Calculated properties

CaAu3Ga4 [P4/mmm] was studied in r²SCAN, where its Re(ε) at 633 nm equals -10 and its dielectric loss factor ε″ at 633 nm wavelength equals 14.
Au7Ge [Fm-3m] was studied in r²SCAN, where its Re(ε) at 633 nm equals -15 and its dielectric loss factor ε″ at 633 nm wavelength equals 8.4.
tetragonal SrPdCuAs2 [No. 129] was studied in r²SCAN, where its Re(ε) at 633 nm equals -3.2 and its dielectric loss factor ε″ at 633 nm wavelength equals 5.3.
tetragonal Hf2TaSi2 [No. 127] was studied in r²SCAN, where its Re(ε) at 633 nm equals 2.7 and its dielectric loss factor ε″ at 633 nm wavelength equals 18.
Within r²SCAN, tetragonal La5CuAg4 [No. 123] is found to have a Re(ε) at 633 nm of -3.2 and a dielectric loss factor ε″ at 633 nm wavelength of 12.
hexagonal ZrPdP [No. 189] was studied in r²SCAN, where its Re(ε) at 633 nm equals 6.7 and its dielectric loss factor ε″ at 633 nm wavelength equals 16.
hexagonal Zr4AlC3 [No. 194] was studied in r²SCAN, where its Re(ε) at 633 nm equals 4.7 and its dielectric loss factor ε″ at 633 nm wavelength equals 20.
tetragonal BaPdAgGe2 [No. 119] was studied in r²SCAN, where its Re(ε) at 633 nm equals -1.7 and its dielectric loss factor ε″ at 633 nm wavelength equals 11.
Within r²SCAN, tetragonal Ti2Ta2Co [No. 139] is found to have a Re(ε) at 633 nm of -4.2 and a dielectric loss factor ε″ at 633 nm wavelength of 23.
Within r²SCAN, Nb6AuIn [Pm-3] is found to have a Re(ε) at 633 nm of -6.2 and a dielectric loss factor ε″ at 633 nm wavelength of 33.
Ca3Mg2 [Fdd2] was studied in r²SCAN, where its Re(ε) at 633 nm equals -11 and its dielectric loss factor ε″ at 633 nm wavelength equals 4.6.
orthorhombic Ba3Ag2Sn9 [No. 71] was studied in r²SCAN, where its Re(ε) at 633 nm equals -0.83 and its dielectric loss factor ε″ at 633 nm wavelength equals 23.
Within r²SCAN, orthorhombic Zr3Ir [No. 63] is found to have a Re(ε) at 633 nm of -3.1 and a dielectric loss factor ε″ at 633 nm wavelength of 23.
Within r²SCAN, tetragonal Sc4RuGa3 [No. 123] is found to have a Re(ε) at 633 nm of 2.1 and a dielectric loss factor ε″ at 633 nm wavelength of 28.
Within r²SCAN, Ti2Ta4W [P-1] is found to have a Re(ε) at 633 nm of -3.8 and a dielectric loss factor ε″ at 633 nm wavelength of 15.
Within r²SCAN, tetragonal Hf2Ru3In [No. 123] is found to have a Re(ε) at 633 nm of 12 and a dielectric loss factor ε″ at 633 nm wavelength of 17.
monoclinic Y2Sc2C3 [No. 12] was studied in r²SCAN, where its Re(ε) at 633 nm equals 6.4 and its dielectric loss factor ε″ at 633 nm wavelength equals 11.
Within r²SCAN, tetragonal Tm2Os3Ga10 [No. 127] is found to have a Re(ε) at 633 nm of 14 and a dielectric loss factor ε″ at 633 nm wavelength of 16.
Within r²SCAN, Pt4AuZn10 [R-3m] is found to have a Re(ε) at 633 nm of -20 and a dielectric loss factor ε″ at 633 nm wavelength of 14.
hexagonal TaCo [No. 194] was studied in r²SCAN, where its Re(ε) at 633 nm equals 0.16 and its dielectric loss factor ε″ at 633 nm wavelength equals 27.
Within r²SCAN, tetragonal La2HfPt3Ge4 [No. 115] is found to have a Re(ε) at 633 nm of 1.5 and a dielectric loss factor ε″ at 633 nm wavelength of 20.
Within r²SCAN, Sr2LaZn [P4mm] is found to have a Re(ε) at 633 nm of -7.5 and a dielectric loss factor ε″ at 633 nm wavelength of 12.
tetragonal Sr2Au4InAl3 [No. 115] was studied in r²SCAN, where its Re(ε) at 633 nm equals -12 and its dielectric loss factor ε″ at 633 nm wavelength equals 19.
monoclinic Ba5P5I3 [No. 12] was studied in r2SCAN+rVV10, where its Re(ε) at 633 nm equals 7.0 and its dielectric loss factor ε″ at 633 nm wavelength equals 1.6.